{"formula": "Sr2Rh2Zn", "sg": "Immm", "xc": "derived from r²SCAN, and from the RPA on the lowest face (on RPBE's orbitals, with r²SCAN's relaxation)", "product of shear modulus and interatomic spacing divided by the surface energy in the random phase approximation": 8.4}
{"formula": "LiSr2Zn", "sg": "Amm2", "xc": "derived from r²SCAN, and from the RPA on the lowest face (on RPBE's orbitals, with r²SCAN's relaxation)", "product of shear modulus and interatomic spacing divided by the surface energy in the random phase approximation": 6.05}
{"formula": "B2 HoCd", "xc": "derived from r²SCAN, and from the RPA on the lowest face (on RPBE's orbitals, with r²SCAN's relaxation)", "product of shear modulus and interatomic spacing divided by the surface energy in the random phase approximation": 7.45}
{"formula": "HfAg", "sg": "P4/nmm", "xc": "derived from r²SCAN, and from the RPA on the lowest face (on RPBE's orbitals, with r²SCAN's relaxation)", "product of shear modulus and interatomic spacing divided by the surface energy in the random phase approximation": 9.7}
{"formula": "CrB-type vanadium monoboride", "xc": "derived from r²SCAN, and from the RPA on the lowest face (on RPBE's orbitals, with r²SCAN's relaxation)", "product of shear modulus and interatomic spacing divided by the surface energy in the random phase approximation": 14.1}
{"formula": "MgHg2", "sg": "I4/mmm", "xc": "derived from r²SCAN, and from the RPA on the lowest face (on RPBE's orbitals, with r²SCAN's relaxation)", "product of shear modulus and interatomic spacing divided by the surface energy in the random phase approximation": 6.15}
{"formula": "HoIn", "sg": "Pm-3m", "xc": "derived from r²SCAN, and from the RPA on the lowest face (on RPBE's orbitals, with r²SCAN's relaxation)", "product of shear modulus and interatomic spacing divided by the surface energy in the random phase approximation": 6.08}
{"formula": "V6CoNi", "sg": "Pm-3", "xc": "derived from r²SCAN, and from the RPA on the lowest face (on RPBE's orbitals, with r²SCAN's relaxation)", "product of shear modulus and interatomic spacing divided by the surface energy in the random phase approximation": 8.2}